Simulation summary

| Compound | Space group | Functional | Result |
|---|---|---|---|
| Cr3W4 | I4/mmm, tetragonal | r²SCAN | plasma frequency 3.62 eV; rms Fermi velocity 4.58 ×10⁵ m/s; resistivity times mean free path 19.8 ×10⁻¹⁶ Ω m²; lowest plasma frequency 2.88 eV; highest plasma frequency 3.94 eV; resistivity times mean free path along best axis 16.9 ×10⁻¹⁶ Ω m² |
| Yb5Si4 | Pnma, orthorhombic | r²SCAN | plasma frequency 0.44 eV; rms Fermi velocity 0.26 ×10⁵ m/s; resistivity times mean free path 90.1 ×10⁻¹⁶ Ω m²; lowest plasma frequency 0.42 eV; highest plasma frequency 0.46 eV; resistivity times mean free path along best axis 79.9 ×10⁻¹⁶ Ω m² |
| Sc4GeC2Bi | P-6m2, hexagonal | r²SCAN | plasma frequency 4.59 eV; rms Fermi velocity 6.48 ×10⁵ m/s; resistivity times mean free path 19.2 ×10⁻¹⁶ Ω m²; lowest plasma frequency 1.17 eV; highest plasma frequency 5.56 eV; resistivity times mean free path along best axis 13.4 ×10⁻¹⁶ Ω m² |
| Rh5Y3Si2 | P4/mbm, tetragonal | r²SCAN | plasma frequency 3.90 eV; rms Fermi velocity 6.22 ×10⁵ m/s; resistivity times mean free path 20.8 ×10⁻¹⁶ Ω m²; lowest plasma frequency 1.74 eV; highest plasma frequency 6.29 eV; resistivity times mean free path along best axis 8.41 ×10⁻¹⁶ Ω m² |
| Pt6RhBa3B2 | R-3m, rhombohedral | r²SCAN | plasma frequency 2.89 eV; rms Fermi velocity 3.77 ×10⁵ m/s; resistivity times mean free path 25.6 ×10⁻¹⁶ Ω m²; lowest plasma frequency 2.54 eV; highest plasma frequency 3.50 eV; resistivity times mean free path along best axis 17.5 ×10⁻¹⁶ Ω m² |
| ordered TaW2.5Mo0.5 | Pbam, orthorhombic | r²SCAN | plasma frequency 6.10 eV; rms Fermi velocity 8.09 ×10⁵ m/s; resistivity times mean free path 11.9 ×10⁻¹⁶ Ω m²; lowest plasma frequency 5.59 eV; highest plasma frequency 6.40 eV; resistivity times mean free path along best axis 10.8 ×10⁻¹⁶ Ω m² |
| AlRh5Mg2Si2 | P4/mbm, tetragonal | r²SCAN | plasma frequency 2.99 eV; rms Fermi velocity 4.69 ×10⁵ m/s; resistivity times mean free path 27.8 ×10⁻¹⁶ Ω m²; lowest plasma frequency 2.13 eV; highest plasma frequency 4.20 eV; resistivity times mean free path along best axis 14.3 ×10⁻¹⁶ Ω m² |
| Mn5Ru3 | Cmmm | r²SCAN | plasma frequency 3.58 eV; rms Fermi velocity 3.34 ×10⁵ m/s; resistivity times mean free path 13.9 ×10⁻¹⁶ Ω m²; lowest plasma frequency 3.26 eV; highest plasma frequency 4.12 eV; resistivity times mean free path along best axis 10.6 ×10⁻¹⁶ Ω m² |
| ZnRuY2 | Fm-3m, cubic | r²SCAN | plasma frequency 4.78 eV; rms Fermi velocity 5.57 ×10⁵ m/s; resistivity times mean free path 12.4 ×10⁻¹⁶ Ω m² |
| InY2P | R-3m, rhombohedral | r²SCAN+rVV10 | plasma frequency 3.89 eV; rms Fermi velocity 6.03 ×10⁵ m/s; resistivity times mean free path 20.3 ×10⁻¹⁶ Ω m²; lowest plasma frequency 3.02 eV; highest plasma frequency 4.26 eV; resistivity times mean free path along best axis 17.8 ×10⁻¹⁶ Ω m² |
| MgPd14Zn | P4/mmm | r²SCAN | plasma frequency 4.89 eV; rms Fermi velocity 3.40 ×10⁵ m/s; resistivity times mean free path 8.50 ×10⁻¹⁶ Ω m²; lowest plasma frequency 4.31 eV; highest plasma frequency 5.15 eV; resistivity times mean free path along best axis 7.90 ×10⁻¹⁶ Ω m² |
| InSe2 | Cmcm, orthorhombic | r²SCAN | plasma frequency 3.23 eV; rms Fermi velocity 7.80 ×10⁵ m/s; resistivity times mean free path 44.3 ×10⁻¹⁶ Ω m²; lowest plasma frequency 0.75 eV; highest plasma frequency 5.35 eV; resistivity times mean free path along best axis 18.5 ×10⁻¹⁶ Ω m² |
| PtRhHf | P6_3/mmc, hexagonal | r²SCAN | plasma frequency 3.79 eV; rms Fermi velocity 3.98 ×10⁵ m/s; resistivity times mean free path 14.9 ×10⁻¹⁶ Ω m²; lowest plasma frequency 3.64 eV; highest plasma frequency 4.06 eV; resistivity times mean free path along best axis 11.0 ×10⁻¹⁶ Ω m² |
| ZrBaAs2 | R3m, rhombohedral | r²SCAN+rVV10 | plasma frequency 1.87 eV; rms Fermi velocity 4.60 ×10⁵ m/s; resistivity times mean free path 68.2 ×10⁻¹⁶ Ω m²; lowest plasma frequency 1.25 eV; highest plasma frequency 2.11 eV; resistivity times mean free path along best axis 55.2 ×10⁻¹⁶ Ω m² |
| Sc2ZrFe | Cmcm | r²SCAN | plasma frequency 2.07 eV; rms Fermi velocity 2.19 ×10⁵ m/s; resistivity times mean free path 28.3 ×10⁻¹⁶ Ω m²; lowest plasma frequency 1.46 eV; highest plasma frequency 2.79 eV; resistivity times mean free path along best axis 16.3 ×10⁻¹⁶ Ω m² |
| Pt3Pd12Ir | P4/mmm, tetragonal | r²SCAN | plasma frequency 5.09 eV; rms Fermi velocity 3.09 ×10⁵ m/s; resistivity times mean free path 7.24 ×10⁻¹⁶ Ω m²; lowest plasma frequency 4.53 eV; highest plasma frequency 5.36 eV; resistivity times mean free path along best axis 6.51 ×10⁻¹⁶ Ω m² |